Task: estimate the rev-vdW-DF2 result for Al(CH3)3I* dissociating to Al(CH3)2I* + CH3* on Al/Cu-terminated θ-CuAl2 (101).
Answer: aluminum-carbon distance in the activated complex (bond being broken) 3.50 angstrom, magnitude of the TS imaginary frequency with the slab atoms held fixed 27 cm^-1, net Bader charge of the adsorbate at the transition state -0.73 e and ZPE correction to the forward barrier -0.01 eV